Calculated properties

* B4P2AsSb in P-4m2, no. 115: r2SCAN lattice constant a 3.369 Å, lattice constant c 9.605 Å
* PbInBa2P in P2_1/m, no. 11, (010) slab, slab thickness = 9.5 Å: HSEsol calculated band gap 0.27 eV
* TbKS2 in R-3m, no. 166, (11-20) slab, slab thickness = 8.0 Å: PBEsol electron affinity 3.49 eV
* Al2In4P3Sb2As in R3, no. 146: PET-OMAD-S (machine-learned potential) elastic constant C44 22.06 GPa, highest zone-centre vibration of the computed cell 355.0 cm⁻¹, energy of mixing from In4Al2P3As3 and In4Al2P3Sb3 in the R3 structure 6.213 meV/atom, Poisson's ratio (Hill average) 0.304, Vickers hardness (empirical estimate) 3.797 GPa, longitudinal speed of sound in a polycrystal 4.316 km/s
* ordered InP0.4Sb0.6, (010) film, thickness ≈ 9 Å, indices referred to the ordered cell, Al substituted for the outermost In: BEEF-vdW calculated band gap 0.00 eV
* Ni12P5 in P-1, no. 2, Ni_P (q = 0) center (10-fold site), P-rich limit, 34-atom supercell: r2SCAN formation energy 3.04 eV
* LaPd4Sn2 in I4/mcm, (101) surface, 11.7 Å film: HSE06 work function 4.03 eV
* Cu2CoAlTi in Cmcm, no. 63: PBEsol density of states within about 0.4 eV of the Fermi level 0.450 states/eV per atom, spin polarisation near the Fermi level 2.23 %, largest spin moment on one atom 0.735 μB, energy of mixing from Ti2CoCu2 and Al2CoCu2 in the I4/mmm structure -93.75 meV/atom
* IrYCa in F-43m, no. 216, (110) slab, slab thickness = 11.9 Å: vdW-DF-cx calculated band gap 0.00 eV
* Cu2ScMg in Fm-3m, no. 225, Cd_Mg center, site fraction 1/8: r2SCAN+D3(BJ) substitution energy -0.01 eV
* Bi4SeS2 in R-3m, no. 166: r2SCAN+D3(BJ) lattice constant a 4.204 Å, lattice constant c 39.98 Å
* Co3VSi5 in I-4m2, no. 119, neutral vanadium on the Co site (next to 8 Si), 36-site supercell, all Δμ = 0 relative to the elemental phases: r2SCAN formation energy 2.61 eV